Calculated properties

According to rev-vdW-DF2, solid Pb(C14H24P)2 (C14H24P has SMILES Cc1c(C(C)(C)C)[p-]c(C(C)(C)C)c1C) (molecular crystal, space group P21/c, 4 formula units per primitive cell) has an average Pb-P bond distance of 2.870 angstrom, a shortest intermolecular d(H···H) of 2.10 angstrom, a shortest intermolecular d(C···C) of 3.31 angstrom and an intermolecular d$_{min}$(C···H) of 2.76 angstrom.